Simulation summary

We ran DFT (r2SCAN) on B20 MnSi [P2$_{1}$3] and found that its crystal density is 5.83 g/cm^3, its energy relative to the most stable decomposition products is -16 meV per atom, its cohesive energy per atom is 4.28 eV per atom and its density of states at the Fermi energy is 0.25 per eV per atom. In experiments on it, the density is 5.9 g/cm³ (cubic).
When vacancy-ordered double perovskite Rb2HfCl6 [Fm-3m] is calculated with r²SCAN+rVV10, the crystal density is 3.70 g/cm^3, the energy relative to the most stable decomposition products is -108 meV per atom and the cohesive energy per atom is 4.16 eV per atom.
We ran r²SCAN+rVV10 on Ba$_{2}$SbBr [R-3m] and found that its crystal density is 4.76 g/cm^3, its energy relative to the most stable decomposition products is 29 meV per atom and its cohesive energy per atom is 3.98 eV per atom.
We ran r²SCAN+rVV10 on vacancy-ordered double perovskite Rb2TiCl6 [Fm-3m] and found that its crystal density is 3.00 g/cm^3, its energy relative to the most stable decomposition products is -123 meV per atom and its cohesive energy per atom is 3.80 eV per atom. As measured, it has a density of 2.92 g/cm³ (298 K).
We ran DFT (r2SCAN) on Mg2NbN3 [Cmc21] and found that its crystal density is 3.86 g/cm^3, its energy relative to the most stable decomposition products is 44 meV per atom and its cohesive energy per atom is 5.23 eV per atom.
When SrCu$_{2}$Sn$_{2}$ [I4/mmm] is calculated with DFT (r2SCAN), the crystal density is 6.68 g/cm^3, the energy relative to the most stable decomposition products is 25 meV per atom, the cohesive energy per atom is 3.57 eV per atom and the density of states at the Fermi energy is 0.31 per eV per atom.